compound  symmetry  case  method  remark  result
organosilicate glass (SiCOH) with CH2 as a quarter of its bridges (modelled as Si32C16O48H32)  -  one Cl2 molecule, at one cell's bottleneck, in a ring of 8 Si, 1 C and 7 O atoms, centred 1.45 Å from the nearest atom of the undisturbed glass, closest contact Cl to H 2.40 Å, at the transition state  r2SCAN+rVV10  the glass is a bond-switching model; for the intact gas, which may also react with the glass  net molecular charge (Bader) 0.00 e; internuclear distance of the molecule's bond 1.974 angstrom; maximum atomic displacement of the glass 1.13 angstrom; deformation energy of the glass 0.51 eV
beta-Ga2O3  C2/m  vacancy of Ga next to interstitial H, charge -1, spin 1/2, on the Ga site with 4 O at a mean 1.84 Å, about Cs symmetry, nucleus: Ga with 6 O at 1.95 to 2.05 Å, part of the defect, 3.66 Å from the atom with the most spin  HSE06  the isotropic part lacks core polarization  Fermi contact term for ⁶⁹Ga -1.71 MHz; axial hyperfine coupling constant b of ⁶⁹Ga (with A∥ = a + 2b) 0.39 MHz
clean (0001) surface of ruthenium  -  reaction [C2H5O]* + Hf(NEtMe)4 → NEtMe* + [C2H5O]Hf(NEtMe)3 (Hf(NEtMe)4 = tetrakis(ethylmethylamido)hafnium) at a full inhibitor layer of ethanol (bound by EtOH → C2H5O* + ½ H2; 5.7 per nm²), 1.57 nm² cell, gas at 10 Pa  transition-state theory on rev-vdW-DF2//r2SCAN+rVV10  not checked against measurements; an unconfirmed saddle; the separated products may be too high; with estimated vibrations  log10 of the net rate per site in s⁻¹ at 150 °C, ignoring competing reactions -27.7; log10 of the net rate per site in s⁻¹ at 250 °C, ignoring competing reactions -23.7; log10 of the net rate per site in s⁻¹ at 350 °C, ignoring competing reactions -21.0
a-InGaZnO4 (low density, 5.53 g/cc)  -  O atom (bonded to 2 In and 1 Zn at 1.96 to 2.04 Å), defect-free, quenched sample 1  HSE06 on r2SCAN geometries  such values missed their lab check; a learned potential made the glass  ¹⁷O QCC (C_Q) 4.82 MHz
pristine TiN(100)  -  acetic acid adsorbed, 1.16 nm² cell  RPBE//r2SCAN+rVV10  not checked against measurements; its electronic state is in doubt  molecular E_ads, negative for exothermic adsorption -0.36 eV
V_O–H complex near the a-HfO2/a-InGaZn4O7 interface  -  0.9 Å into the amorphous InGaZn4O7 from interface 2  HSE06  one site in one model; the passivant doesn't stay bonded at the defect; includes a wider rearrangement of the stack; not checked against measurements  hydrogen binding energy (positive when bound, relative to the free atom) for a charge-conserving reaction at q = +1 3.89 eV
overlayer of CO on Si-terminated Mo5Si3(110)  -  1.01 nm² cell  rev-vdW-DF2  -  work function for an areal density of 11.9 adsorbates per nm² 6.30 eV; layer-averaged Bader charge of the adsorbates at a surface density of 11.9 nm⁻² -0.50 e
interstitial H near the interface of Hf0.5Zr0.5O2/SiO2 on Si(001)  -  1.5 Å into the amorphous Hf0.5Zr0.5O2 from interface 3, the second interface of SiO2 with Hf0.5Zr0.5O2, bonded to 1 O at charge +1, bonded to 1 Hf at charge -1  HSE06  one site in one model; one charge is only metastable; this method missed its lab check  0/-1 trap level above the silicon valence band edge -0.61 eV; E_c − E(0/-1), Si 1.74 eV; (0/-1) charge transition level above the a-Hf0.5Zr0.5O2 VBM 2.65 eV; (0/-1) charge transition level below the CBM of amorphous Hf0.5Zr0.5O2 2.66 eV; (0/-1) charge transition level above the a-SiO2 VBM 3.25 eV; (0/-1) charge transition level below the CBM of amorphous SiO2 4.23 eV
transfer of one H atom from adsorbed cyclo[CCHCHCHCHCH] to the surface, giving cyclo[CCCHCHCHCH]*, on the aluminum-terminated (100) facet of RuAl  -  -  harmonic transition-state theory on optB88-vdW//rev-vdW-DF2  the same calculation in rev-vdW-DF2 missed its lab check on barriers  log10(k_f/s⁻¹) at 200 °C 0.0; log10(k_f/s⁻¹) at 300 °C 2.2; log10(k_f/s⁻¹) at 400 °C 3.7; log10 of the reverse rate constant in s⁻¹ at 300 °C, per site at unit coverages 3.5
dissociation of adsorbed CH2CHC(O)CHCCHC into adsorbed CHCHC(O)CHCCHC and H on Ni(111)  -  -  harmonic transition-state theory on rev-vdW-DF2  this method missed its lab check on barriers  log10(k_f/s⁻¹) at 200 °C 4.6; log10(k_f/s⁻¹) at 300 °C 6.1; log10(k_f/s⁻¹) at 400 °C 7.2; log10 of the reverse rate constant in s⁻¹ at 300 °C, per site at unit coverages 6.3
FSG (SiOF) with 7 at.% F (modeled as Si36F8O68)  -  reaction Si-O + HF → Si-F + H-O of one molecule with one Si-O bond, at one 1.63 Å bond picked for a low product, with the attacked Si bonded to 4 O, and the leaving O to 2 Si at an angle of 123° to the bond, at the transition state  r2SCAN+rVV10  the glass is a bond-switching model  Bader charge on the attacked Si atom 3.27 e; Bader charge of the leaving oxygen -1.56 e; net atomic charge of the molecule's F from Bader analysis -0.79 e; transferred-H Bader charge 0.69 e
gallium-doped Hf0.5Zr0.5O2, monoclinic P21/c polymorph, 6.25% cation-site substitution, 1.56% of O sites vacant as compensation  -  clamped to the polar phase's (001) plane at 0% biaxial strain, in its own lowest orientation, one quasi-random Hf15Zr15Ga2O63 cell  r2SCAN+rVV10  -  density 7.860 g cm⁻³; effective polar phonon wavenumber 343 1/cm
atomic F on Si-terminated PtSi(011) (axes b < a < c)  -  -  detailed balance with unit sticking on r2SCAN+rVV10//rev-vdW-DF2  the same calculation in rev-vdW-DF2 missed its lab check on binding energies  log10(k_d/s⁻¹) for desorption at 200 °C -45.6; log10(k_d/s⁻¹) for desorption at 300 °C -35.1; log10(k_d/s⁻¹) for desorption at 400 °C -27.7
a-In–Ga–Zn–O with cation ratio In:Ga:Zn = 2:1:3  -  O atom (bonded to 2 In and 2 Zn; to 1 In and 2 Zn without the defect; 3.07 Å from the defect) at interstitial H (charge -1; as H on metal; nearest metals Zn at 1.6 Å, Zn at 1.7 Å, In at 2.9 Å, In at 3.1 Å and Zn at 3.3 Å)  r2SCAN  not checked against measurements; a learned potential made the glass; usually not the lowest form at this charge; without the cell's charged background, about 0.2 eV higher per unit of positive charge; with the core hole its sign may differ  O 1s binding energy shift in the initial-state approximation, relative to the O mean in the pristine film -0.02 eV; change in the atom's initial-state O 1s binding energy on introducing the defect -0.14 eV
a-TiO2 with a surface OH coverage of 4.1 per nm²  -  reaction O-[C3H9Si]* + Ru(EtCp)2 → O-Ru(EtCp)* + [C3H9Si]EtCp (Ru(EtCp)2 = bis(ethylcyclopentadienyl)ruthenium) at a full inhibitor layer of (dimethylamino)trimethylsilane (bound by SiMe3(NMe2) + H* → SiC3H9* + C2H7N; 3.4 per nm²), 1.46 nm² cell  r2SCAN+rVV10  not checked against measurements; a higher saddle may lie on the way; one patch of a glass that a learned potential made  TS energy relative to separated reactants 3.33 eV; activation barrier from the adsorbed state 4.07 eV
Pca2_1 ZrO2 (111) slab in vacuum (5 cation layers)  -  polar axis c, at +3% biaxial strain, bare  r2SCAN on r2SCAN+rVV10 geometries  not checked against measurements  excess energy of the equally strained parent bulk over the zero-strain bulk monoclinic polymorph (P21/c) 98.3 meV per cation; vacuum level difference between the polar faces (positive minus negative) -0.38 eV